Computed values

Ir5Rh4 [I4/mmm], (100) surface, 12.1 Å film / r2SCAN meta-GGA / surface energy γ: 2.79 J/m^2